DFT results

HSE gives Cd replacing Zn (8-fold site) in Ca2Zn3Ga4Sn (space group No. 21) (1 in every 9 substituted) a DOS within ~0.4 eV of E_F of 0.203 states/eV per atom. r²SCAN gives N replacing Ge (site 3 of 6) in Sn3Ge3Si (space group No. 8) (16.7% N doping) a DOS within ~0.4 eV of E_F of 0.165 states/eV per atom.